| crystal | symmetry | theory | remark | mixing enthalpy with respect to Pm-3m KNbO3 and Pm-3m NaNbO3 [meV/atom] |
|---|---|---|---|---|
| Nb4Na3KO12 | #229 | PBEsol | doubtful: the cell and its end members may not have kept one structure | 0.731 |